Calculated properties

Ba$_4$SnP (P4/mmm) by MS1 => density of electronic states g(E) within roughly 0.2 eV on either side of the Fermi level 0.596 states/eV per atom
CaIrGe$_3$ (I4mm) by DFT-PBEsol => density of electronic states g(E) within roughly 0.2 eV on either side of the Fermi level 0.341 states/eV per atom, G$_{VRH}$ 36.38 GPa, Hill-averaged Young's modulus 97.22 GPa, elastic constant C$_{11}$ 151.7 GPa, elastic constant C$_{12}$ 57.30 GPa, elastic constant C$_{13}$ 78.66 GPa
VNi$_5$ (Cmmm) by DFT (LDA) => density of electronic states g(E) within roughly 0.2 eV on either side of the Fermi level 1.067 states/eV per atom
L12 NiAu$_3$ by HSEsol => density of electronic states g(E) within roughly 0.2 eV on either side of the Fermi level 0.359 states/eV per atom
LaPd$_2$Al (P6$_3$/mmc) by SCAN => density of electronic states g(E) within roughly 0.2 eV on either side of the Fermi level 0.508 states/eV per atom
TaSnSe2 (P-6m2) by r2SCAN+SOC => density of electronic states g(E) within roughly 0.2 eV on either side of the Fermi level 0.389 states/eV per atom, mean carrier speed at the Fermi energy 5.326 10⁵ m/s
RuAl (Amm2) by DFT (LDA) => density of electronic states g(E) within roughly 0.2 eV on either side of the Fermi level 0.725 states/eV per atom
Ba$_2$Ni$_2$SnSbGe$_4$ (Amm2) by HSE03+SOC => density of electronic states g(E) within roughly 0.2 eV on either side of the Fermi level 0.314 states/eV per atom
Hf2V3Cu (R-3m), on the lattice of Hf2V3Pt by WC => density of electronic states g(E) within roughly 0.2 eV on either side of the Fermi level 1.148 states/eV per atom
AgGaSe$_2$ (R$\bar{3}$m) by DFT (r2SCAN) => density of electronic states g(E) within roughly 0.2 eV on either side of the Fermi level 0.228 states/eV per atom, mean carrier speed at the Fermi energy 4.105 10⁵ m/s
CdCu$_4$ (I4/m) by hybrid DFT (HSE06) => density of electronic states g(E) within roughly 0.2 eV on either side of the Fermi level 0.230 states/eV per atom
Hf4AlPC2 (P-6m2), on the lattice of Hf4InPC2 by r2SCAN+SOC => density of electronic states g(E) within roughly 0.2 eV on either side of the Fermi level 0.371 states/eV per atom
Rh2NiIn4 (I4/mmm) by optB86b-vdW => density of electronic states g(E) within roughly 0.2 eV on either side of the Fermi level 0.543 states/eV per atom
La3MnSb (P4mm) by HISS => density of electronic states g(E) within roughly 0.2 eV on either side of the Fermi level 0.413 states/eV per atom
V$_4$GaPb (P4/mmm) by v2-sregTM => density of electronic states g(E) within roughly 0.2 eV on either side of the Fermi level 0.646 states/eV per atom
Rh$_2$PtGa (P4/mmm), using the Rh$_2$PtSn cell parameters by N12 => density of electronic states g(E) within roughly 0.2 eV on either side of the Fermi level 0.949 states/eV per atom, mean carrier speed at the Fermi energy 3.571 10⁵ m/s
NbNi$_2$Si$_2$ (I4/mmm) by mBEEF => density of electronic states g(E) within roughly 0.2 eV on either side of the Fermi level 0.520 states/eV per atom
RuRhPtAl3 (Amm2), +3% biaxial strain in the (001) plane by DFT (r2SCAN) => density of electronic states g(E) within roughly 0.2 eV on either side of the Fermi level 0.225 states/eV per atom, energy relative to the unstrained structure 26.30 meV atom⁻¹, avg. in-plane stress (+ = tension) 9.756 GPa
In$_2$Au$_4$SbBi (Fmmm) by rMS-RPBEl (remark: doubtful) => density of electronic states g(E) within roughly 0.2 eV on either side of the Fermi level 0.449 states/eV per atom
Y$_2$Ni$_2$Te (P$\bar{6}$m2), +1% (0001) biaxial strain by AM05 => density of electronic states g(E) within roughly 0.2 eV on either side of the Fermi level 1.203 states/eV per atom
MnAg$_2$AuS$_4$ (I$\bar{4}$2m) by SCAN+rVV10 => density of electronic states g(E) within roughly 0.2 eV on either side of the Fermi level 0.488 states/eV per atom, degree of spin polarisation around E$_F$ 50.67 %, maximum local spin moment 3.166 Bohr magnetons
LaZnSi (P4/nmm), using the LaZnAl cell parameters by DFT (r2SCAN) => density of electronic states g(E) within roughly 0.2 eV on either side of the Fermi level 0.794 states/eV per atom, direction-averaged Drude plasma frequency 3.726 eV, Drude plasma frequency for light polarized in the basal plane 4.297 eV, intraband plasma energy for polarisation parallel to the c axis 2.174 eV, directionally averaged resistivity–mean free path product 15.87 10⁻¹⁶ Ω m², ρ$_{0λ}$ within the basal plane 12.72 10⁻¹⁶ Ω m²
Sr$_2$Cu$_2$InSi (P4mm), using the Sr$_2$Ir$_2$InSi cell parameters by rev-vdW-DF2 => density of electronic states g(E) within roughly 0.2 eV on either side of the Fermi level 0.550 states/eV per atom
NiAs-type TiAs (P6$_3$/mmc), at a pressure of 2 GPa by r2SCAN+rVV10 => density of electronic states g(E) within roughly 0.2 eV on either side of the Fermi level 0.739 states/eV per atom, mean carrier speed at the Fermi energy 3.238 10⁵ m/s
ordered NbS$_{1.5}$Se$_{0.5}$ (Pm) by HSE06+D3(BJ) => density of electronic states g(E) within roughly 0.2 eV on either side of the Fermi level 0.446 states/eV per atom
Zr2PdZn (P4/mmm) by DFT (r2SCAN) => density of electronic states g(E) within roughly 0.2 eV on either side of the Fermi level 0.774 states/eV per atom, mean carrier speed at the Fermi energy 3.578 10⁵ m/s, direction-averaged Drude plasma frequency 4.453 eV, intraband plasma energy for polarisation parallel to the c axis 4.716 eV, directionally averaged resistivity–mean free path product 10.97 10⁻¹⁶ Ω m², ρ$_{0λ}$ within the basal plane 12.12 10⁻¹⁶ Ω m²
ScZn$_2$Al (P4/mmm), using the ScZn$_2$Ga cell parameters by OFR2 => density of electronic states g(E) within roughly 0.2 eV on either side of the Fermi level 0.591 states/eV per atom, mean carrier speed at the Fermi energy 5.563 10⁵ m/s
BaTiRuAs$_2$ (I$\bar{4}$m2) by SCAN => density of electronic states g(E) within roughly 0.2 eV on either side of the Fermi level 0.492 states/eV per atom
BaAgAl$_2$Si (Imm2), using the BaMgAl$_2$Si cell parameters by SCAN => density of electronic states g(E) within roughly 0.2 eV on either side of the Fermi level 0.294 states/eV per atom
PbGe$_3$Si (Imm2), uniaxial [010] strain of +1.5% by DFT (r2SCAN) => density of electronic states g(E) within roughly 0.2 eV on either side of the Fermi level 0.063 states/eV per atom, energy relative to the unstrained structure 1.552 meV atom⁻¹, uniaxial tensile stress (negative in compression) 1.295 GPa
YCuGa$_5$ (P4/mmm) by WC => density of electronic states g(E) within roughly 0.2 eV on either side of the Fermi level 0.399 states/eV per atom
Fe$_5$Ga (Cmmm), -1.6% (001) biaxial strain by r2SCAN+rVV10 => density of electronic states g(E) within roughly 0.2 eV on either side of the Fermi level 0.529 states/eV per atom, degree of spin polarisation around E$_F$ -34.53 %, maximum local spin moment 2.801 Bohr magnetons